{"compound": "FKO10Si4Sr2(100) slab", "space_group": "P-1, no. 2", "method": "DFT (r2SCAN)", "remark": "may be polar", "γ_surf [J/m^2]": 1.07}
{"compound": "Cd4SSe3", "space_group": "Pmn2_1, no. 31", "method": "hybrid DFT (HSE06)", "calculated smallest valence-to-conduction band separation at the same k-point [eV]": 1.68, "calculated band gap including spin-orbit coupling [eV]": 1.58}
{"compound": "C5Hf6N", "space_group": "C2/m, no. 12", "method": "DFT (r2SCAN)", "calculated E_g [eV]": 0.00}
{"compound": "AgIn7Rb2", "space_group": "P4mm, no. 99", "method": "DFT (r2SCAN)", "magnetic moment per atom [μB per atom]": 0.00}
{"compound": "MgO", "space_group": "Fm-3m", "system": "gap: G0W0, wavelength: 589, thickness: 500", "method": "r²SCAN with independent particles and G0W0's gap, at 589 nm", "refractive index n at 589 nm (below the direct band gap)": 1.64, "birefringence Δn at 589 nm for a photon energy below the direct gap": 0.000}
{"compound": "Sr4Zn3Ge", "space_group": "Pmm2", "system": "(001) surface", "method": "the study of adsorption in HSE06+D4 (starting from r²SCAN's structures)", "adsorption energy of hydrogen from HSE06 with the D4 dispersion correction [eV]": -0.71, "adsorption energy of nitrogen from HSE06 with the D4 dispersion correction [eV]": -0.89, "difference in adsorption energies ΔE_ads(H) − ΔE_ads(N) from D4-corrected HSE06 [eV]": 0.19}
{"compound": "SSb3Sc4", "space_group": "Cmmm, no. 65", "method": "r²SCAN+rVV10", "ρ_calc [g/cm^3]": 5.15, "energy above the lowest-energy combination of other phases [meV/atom]": 60, "cohesive energy per atom [eV/atom]": 4.85, "total density of states (TDOS) at E_F [per eV per atom]": 0.29}
{"compound": "SrMg2As2", "space_group": "P-3m1", "method": "DFT (r2SCAN)", "ρ_calc [g/cm^3]": 3.81, "energy above the lowest-energy combination of other phases [meV/atom]": -126, "cohesive energy per atom [eV/atom]": 3.35}
{"compound": "Pd3Te8", "space_group": "R-3, no. 148", "method": "DFT (r2SCAN)", "bulk modulus B [GPa]": 65}
{"compound": "Ba5O96SrTa36", "space_group": "C2, no. 5", "method": "DFT (r2SCAN)", "ρ_calc [g/cm^3]": 8.11, "energy above the lowest-energy combination of other phases [meV/atom]": 8, "cohesive energy per atom [eV/atom]": 7.30}
{"compound": "SmAlO3", "space_group": "Pnma", "system": "(001) surface", "method": "DFT (r2SCAN)", "γ_surf [J/m^2]": 1.81}
{"compound": "Zr3Ta2C5", "space_group": "R-3m", "method": "DFT (r2SCAN)", "modulus of rigidity (G) [GPa]": 204, "elastic modulus [GPa]": 490}